First-principles data

crystal, space group, functional, remark, E_form [eV atom⁻¹]
tetragonal Al1 C1 Ga1 Y2, P4/mmm, vdW-DF2, -, -0.50
monoclinic Ag1 B2 Cu1 S2 Se2, C2, r2SCAN, -, -0.25
trigonal C2 Hf3, P-3m1, TM, -, -0.89
trigonal Cu3 Rb1 Se1 Te1, P3m1, HSE06, -, -0.52
MoCuAl2, P4/mmm, r2SCAN, -, -0.26
tetragonal Al1 B3 N4, P-4m2, PET-OMat-S (machine-learned potential), -, -1.08
monoclinic Cs2 Ga1 In1 Se4, C2, LDA, -, -0.93
rhombohedral Au1 Na3 Se2, R-3c, BLYP, doubtful: it includes the strain energy of another functional's geometry, -1.02
trigonal In1 Sn2 Te3, P-3m1, PET-MAD-S 1.6 (machine-learned potential), -, -0.31
MgCd4SeTe4, Imm2, r2SCAN, -, -0.70
trigonal Rh9 Ta2 Zr1, P-3m1, BEEF-vdW, -, -0.63
YPd2P2, P4/mmm, PBEsol, -, -0.97
orthorhombic O5 Y2 Zr1, Cmcm, r²SCAN+D3(BJ), doubtful: it includes the strain energy of another functional's geometry, -3.76
tetragonal Ge2 Hf1 Ta1 V2, P4mm, WC, doubtful: it includes the strain energy of another functional's geometry, -0.54
monoclinic Mo1 P2, C2/m, r²SCAN+D3(BJ), -, -0.57
tetragonal N2 Ti1 Zr1, P4/mmm, r2SCAN, -, -1.87